Computed values

Task: estimate the r²SCAN+rVV10 with HSE06 band edges result for Fm-3m Au(100) on R-3m AgScO2(01-12) (remark: this method failed a lab check: a barrier's change between two metals on one substrate).
Answer: electron Schottky barrier 1.95 eV and hole Schottky barrier 1.57 eV

Task: estimate the a dielectric-dependent hybrid + spin-orbit coupling result for PbHf0.75Sn0.25O3/LaAl0.25Y0.75O3 on LaScO3(001).
Answer: VBO (PbHf₀.₇₅Sn₀.₂₅O₃ − LaAl₀.₂₅Y₀.₇₅O₃) 0.309 eV, calculated E_g(PbHf₀.₇₅Sn₀.₂₅O₃) 3.54 eV and calculated E_g(LaAl₀.₂₅Y₀.₇₅O₃) 6.65 eV

Q: What does r²SCAN+rVV10 give for spinel ZnAl₂S₄(110) on cuprite Cu₂O(110)?
A: The work of separation per unit area is 1.08 J/m^2, the shortest film–substrate distance is 1.78 Å and the interface dipole barrier is 0.932 eV.

Q: What does r²SCAN+rVV10 give for cubic Ba₂MgWO₆(111) on hexagonal ScAl₃C₃(0001)?
A: The work of separation per unit area is 2.16 J/m^2, the shortest film–substrate distance is 2.12 Å and the interface dipole barrier is -1.08 eV.

Q: What does r²SCAN+rVV10 give for monoclinic Pt₆Si₅(001) on cubic BeS(110), coincidence cell 3?
A: The shortest film–substrate distance is 2.20 Å and the interface dipole barrier is 0.265 eV.

Q: What does r²SCAN+rVV10 give for trigonal HfS₂(0001) on X₁-La₂SiO₅(101̄)?
A: The work of separation per unit area is 0.331 J/m^2, the shortest film–substrate distance is 2.89 Å and the interface dipole barrier is 0.0283 eV.

Q: What does r²SCAN+rVV10 with HSE06 band edges give for orthorhombic BiInO₃(010) with a cubic GeTe(110) overlayer?
A: The VBO (GeTe − BiInO₃) is 2.88 eV and the CBO (GeTe − BiInO₃) is -0.673 eV.

Q: What does DFT (r2SCAN) give for LaN₄Sr in #5 (partner: Cu(111), face: (1 0 -1))?
A: The work of adhesion at the interface with Cu(111) calculated with the r2SCAN functional is 0.98 J/m^2.

Task: estimate the DFT (r2SCAN) result for Co₄Si₇Ta₄ in #139 (partner: Cu(111), face: (1 1 0)).
Answer: work of adhesion at the interface with Cu(111) calculated with the r2SCAN functional 3.02 J/m^2 and r2SCAN wetting ratio with Cu(111) 0.963

Q: What does r²SCAN+rVV10 with HSE06 band edges give for Al(111) on Al-ended LiAlO2(101) (γ-LiAlO2 structure)?
A: The electron Schottky barrier is 2.22 eV.

Q: What does r²SCAN+rVV10 give for bcc Mo(110) on cubic CuI(110) (remark: this method failed a lab check: work of separation)?
A: The work of separation per unit area is 1.56 J/m^2.

Task: estimate the r²SCAN+rVV10 with HSE06 band edges result for an orthorhombic TiSi(110) contact on cubic BaO(100) (remark: this method failed a lab check: a barrier's change between two metals on one substrate).
Answer: electron Schottky barrier 0.229 eV and hole Schottky barrier 3.00 eV

Q: What does r²SCAN+rVV10 give for F-43m BeSe(110) on P-3m1 Rb2PtC2(10-10)?
A: The work of separation per unit area is 0.215 J/m^2, the shortest film–substrate distance is 3.50 Å and the interface dipole barrier is 1.15 eV.

Task: estimate the r²SCAN+rVV10 with HSE06 band edges result for Fm-3m YSb(100) on Fm-3m K2PtCl6(100) (remark: this method failed a lab check: a barrier's change between two metals on one substrate).
Answer: electron Schottky barrier 0.479 eV and hole Schottky barrier 2.45 eV

Q: What does DFT (r2SCAN) give for TaTc in contact with amorphous HfO₂ (remark: a learned potential made the glass; this method failed a lab check: effective work function on HfO₂)?
A: The effective work function of the metal on the dielectric is 3.88 eV.

Q: What does r²SCAN+rVV10 give for fcc Au(110) on β-ZrMo₂O₈(001), coincidence cell 2 (remark: this method failed a lab check: work of separation)?
A: The work of separation per unit area is 0.521 J/m^2.

Q: What does r²SCAN+rVV10 give for P-3m1 AgScSe2(10-10) on P41212 TeO2(110), fit 3?
A: The work of separation per unit area is 1.13 J/m^2, the shortest film–substrate distance is 1.96 Å and the interface dipole barrier is 1.49 eV.

Task: estimate the r²SCAN+rVV10 result for cubic YMg(111) on α-B₆O(0001).
Answer: shortest film–substrate distance 2.28 Å and interface dipole barrier -1.61 eV

Task: estimate the r²SCAN+rVV10 result for half-Heusler TmNiSb(110) on tetragonal CuGaS₂(110).
Answer: work of separation per unit area 1.44 J/m^2, shortest film–substrate distance 2.26 Å and interface dipole barrier -1.26 eV

Q: What does r²SCAN+rVV10 give for hexagonal WC(112̄0) on trigonal CaCd₂P₂(101̄1), coincidence cell 4?
A: The shortest film–substrate distance is 1.80 Å and the interface dipole barrier is 1.09 eV.

Q: What does r²SCAN+rVV10 give for R-3m RbLaSe2(0001) on F-43m BN(111)B, fit 2?
A: The shortest film–substrate distance is 3.01 Å and the interface dipole barrier is -4.20 eV.

Task: estimate the r²SCAN+rVV10 result for palmierite-type Ba₃V₂O₈(0001) on trigonal MgAl₂C₂(0001).
Answer: work of separation per unit area 0.445 J/m^2, shortest film–substrate distance 2.04 Å and interface dipole barrier -3.34 eV

Q: What does r²SCAN+rVV10 give for cubic LuRh₂(111) on fcc Cu(111)?
A: The work of separation per unit area is 3.68 J/m^2, the shortest film–substrate distance is 2.60 Å and the contact potential difference is 0.309 eV.

Q: What does r²SCAN with HSE06 band edges give for La on a Cd₂SeTe(110) substrate (remark: this method failed a lab check: a barrier's change between two contacts on one III–V crystal; this method failed a lab check: a barrier's change between two nitrides or other such compounds on Si or Ge)?
A: The electron Schottky barrier is -0.255 eV and the hole Schottky barrier is 1.35 eV.